First-principles data

r²SCAN+rVV10 run on HfO2 (amorphous, 6.7 surface F per nm²), reaction MoCl5 → MoCl4* + Cl* at a full inhibitor layer of (dimethylamino)trimethylsilane (bound by SiMe3(NMe2) + F* → C2H6N* + SiC3H9F; 2.5 per nm²), 1.19 nm² supercell (remark: not checked against measurements; one patch of a glass that a learned potential made; the slab has a lower form) finished: energy of the transition state with respect to the separated reactants = -0.21 eV, barrier height measured from the adsorbed state = 0.74 eV, ΔE_TS, inhibited minus uninhibited surface, each at its best site = 1.50 eV